DFT results

Pd–Ag pair (neutral atoms, isolated), lowest electronic state found, positive when Ag carries the partial positive charge by scalar-relativistic r2SCAN -> dipole moment function μ(R) at R = 1.4 Å -0.48 D, dipole moment function μ(R) at R = 1.5 Å -0.47 D, dipole moment function μ(R) at R = 1.6 Å -0.44 D, dipole moment function μ(R) at R = 1.8 Å -0.34 D, dipole moment function μ(R) at R = 2 Å -0.23 D, dipole moment function μ(R) at R = 2.2 Å -0.03 D
gas-phase reaction YCp2(OH) → YCp2 + OH by a collision-limit estimate on PBE0-D3(BJ) (remark: not checked against measurements) -> upper limit of log10 k∞ (k∞ in s⁻¹) at 200 °C -39.2, upper limit of log10 k∞ (k∞ in s⁻¹) at 300 °C -29.4, upper limit of log10 k∞ (k∞ in s⁻¹) at 400 °C -22.5
otherwise hydrogen-covered germanium (001)-(2×1) surface, reaction Ge2H6(g) → Ge2H5* + H* (dissociative adsorption) at the two atoms of one dimer (bare Ge and bare Ge), 2.56 nm² supercell by HSE06-D3(BJ)//r2SCAN+rVV10 (remark: not checked against measurements) -> E_ads of the unreacted molecule (negative = bound) -0.73 eV, reaction energy relative to the separated reactants -2.20 eV
monoclinic AlAu (P2_1/m, No. 11), 0.2 at.% Au-rich, unit cell with β = 92° by PBEsol + dilute-defect thermodynamics (remark: the same calculation in r2SCAN missed its lab check on diffusion in compounds) -> effective activation energy at 300 °C of diffusion by the Al vacancy, formation plus migration (across (100)) 1.38 eV, effective activation energy at 300 °C of diffusion by the Au interstitial, formation plus migration (across (100)) 2.20 eV
thermal ALD of PtSi on Si-terminated PtSi(011) (axes b < a < c) from Pt(MeCp)(CH3)3, then Si3H8, doses: 10 Pa for 2 s then 100 Pa for 10 s, with 5 s purges by a mean-field microkinetic model on r2SCAN+rVV10//rev-vdW-DF2 (worse than guessing on published processes) (remark: this model missed its lab check; growth from the precursor alone may be false; the model has no sink for the precursor's carbon, so any that stays limits growth; saturation is unsure, as dense layers rebuild the surface; no growth of PtSi, with solid C favoured; that may be false, as this functional puts deposition too far uphill; not yet steady) -> net Pt gain per ALD cycle at a substrate temperature of 400 °C 0.00 atoms/nm², net Si gain per ALD cycle at a substrate temperature of 400 °C 0.00 atoms/nm²
the gas-phase dissociative electron attachment e⁻ + PhNO2 → Ph + NO2⁻, parent molecule: nitrobenzene by CCSD(T)//ωB97X-D3(BJ) (remark: not checked against measurements) -> thermochemical threshold at 0 K 0.89 eV
MoP (P-6m2), free-standing 1.2 nm diameter [10-10] nanowire, 44 atoms per repeat, as Mo22P22, 300 K, current along the wire by r2SCAN (remark: not checked against measurements; magnetic here, unlike the bulk, perhaps spuriously; functionals differ widely on its moments; the k-mesh may miscount a channel) -> conductance in the ballistic limit 3.01 G₀, Sharvin conductance per unit cross section G_Sh/A 0.206 ×10¹⁵ S/m², area-normalized ballistic conductance relative to bulk 0.347, electrical conductivity normalized to the bulk value for the same constant relaxation time 0.0802, ratio of majority-spin to total ballistic conductance 60 %
amorphous SiO2 with 4.1 OH per nm², N atom (in C2H8NSi; bonded to 2 C and Si; accepting an H bond from O) of the adsorbed product of the step O-SiH(NMe2)2* → O-SiH2(NMe2)* + MeN=CH2 (earlier: SiH(NMe2)3 binds at O-H and loses NMe2 as HNMe2), coverage 0.69 per nm² by r2SCAN on r2SCAN+rVV10 geometries (remark: one small patch, and a learned potential made the glass; the surface is metastable, as it has a lower form; the product may have lower forms) -> atoms-in-molecules (AIM) charge on N in the ground state -1.52 e, QTAIM charge of N in the presence of the core hole, including the hole's charge -1.33 e, screening electrons gained by the adsorbate with the core hole (Bader count, which overstates charge transfer) 0.13